Simulation summary

[DFT-LDA] O4SrU (space group R-3m): mean electronic dielectric constant ε_∞ = 6.220, polarization-averaged long-wavelength refractive index = 2.494, birefringence n_∥ − n_⊥ relative to the optic axis = -0.415
[GGA-PBEsol] HfNiSi (space group F-43m) (remark: doubtful): mean electronic dielectric constant ε_∞ = 19.63, polarization-averaged long-wavelength refractive index = 4.430